First-principles data

Formula  System  Method  Remark  Result
In-Ga-Zn oxide (amorphous, 5:1:6 metal atomic ratio)  Zn atom (bonded to 4 O; 3.73 Å from the defect) at interstitial H (charge +1; as a hydroxyl; nearest metals Zn at 2.4 Å, Zn at 2.4 Å, In at 2.5 Å, Zn at 2.8 Å and In at 2.9 Å)  r2SCAN meta-GGA  such values missed their lab check; a learned potential made the glass  zinc-67 quadrupolar coupling C_Q -12.7 MHz; electric-field-gradient (EFG) asymmetry η 0.84
In-Ga-Zn oxide (amorphous, 1:4:1 metal atomic ratio)  Zn atom (bonded to 4 O; 2.51 Å from the defect) at interstitial H (charge -1; as H on metal; nearest metals Ga at 1.6 Å, Zn at 2.5 Å, Ga at 2.7 Å, In at 2.9 Å and In at 3.3 Å)  LAK on r2SCAN geometries  such values missed their lab check; a learned potential made the glass; usually not the lowest form at this charge  zinc-67 quadrupolar coupling C_Q -24.0 MHz
In-Ga-Zn oxide (amorphous, 3:2:1 metal atomic ratio)  Zn atom (bonded to 4 O; 3.85 Å from the defect) at an O vacancy (charge 0; the missing O was bonded to 2 In and 2 Ga; nearest metals In at 2.1 Å, In at 2.1 Å, Ga at 2.1 Å, Ga at 2.4 Å and In at 3.5 Å)  LAK on r2SCAN geometries  such values missed their lab check; a learned potential made the glass  zinc-67 quadrupolar coupling C_Q 20.9 MHz
amorphous InGaZnO4 (cooled at 270 K/ps)  Zn atom (bonded to 4 O at 1.90 to 2.17 Å), defect-free, quenched sample 7  HSE06 on r2SCAN geometries  such values missed their lab check; a learned potential made the glass  zinc-67 quadrupolar coupling C_Q 31.6 MHz
In-Ga-Zn oxide (amorphous, 2:1:2 metal atomic ratio)  Zn atom (bonded to 4 O; 3.95 Å from the defect) at an O vacancy holding one H (charge -1; as H on metal; the missing O was bonded to 1 In, 1 Ga and 1 Zn; nearest metals Ga at 1.8 Å, Zn at 2.0 Å, In at 2.5 Å, Zn at 3.0 Å and Zn at 3.3 Å)  HSE06 on r2SCAN geometries  such values missed their lab check; a learned potential made the glass; it may ionize in a larger cell; metals trap two of the electrons, and in HSE06 such forms are almost never as stable as charge +1; includes a lasting rearrangement of the glass  zinc-67 quadrupolar coupling C_Q 18.5 MHz
In-Ga-Zn oxide (amorphous, 3:1:1 metal atomic ratio)  Zn atom (bonded to 4 O; 1.96 Å from the defect) at an O vacancy holding one H (charge +1; as H on metal; the missing O was bonded to 1 In and 3 Zn; nearest metals Zn at 2.0 Å, Zn at 2.1 Å, Zn at 2.4 Å, In at 2.5 Å and In at 3.0 Å)  LAK on r2SCAN geometries  such values missed their lab check; a learned potential made the glass  zinc-67 quadrupolar coupling C_Q 28.0 MHz
indium zinc oxide (amorphous, 1 In per 1 Zn)  Zn atom (bonded to 4 O; 3.40 Å from the defect) at an O vacancy (charge +2; the missing O was bonded to 3 In and 2 Zn; nearest metals In at 2.0 Å, In at 2.4 Å, Zn at 2.5 Å, Zn at 2.7 Å and In at 2.7 Å)  r2SCAN meta-GGA  such values missed their lab check; a learned potential made the glass  zinc-67 quadrupolar coupling C_Q 25.4 MHz; electric-field-gradient (EFG) asymmetry η 0.58
indium zinc oxide (amorphous, 5 In per 1 Zn)  Zn atom (bonded to 4 O; 3.19 Å from the defect) at an O vacancy holding two H (charge +2; as one H on metal and a hydroxyl; the missing O was bonded to 4 In and 1 Zn; nearest metals Zn at 2.0 Å, In at 2.3 Å, In at 2.6 Å, In at 2.7 Å and In at 2.8 Å)  LAK on r2SCAN geometries  such values missed their lab check; a learned potential made the glass  zinc-67 quadrupolar coupling C_Q -22.8 MHz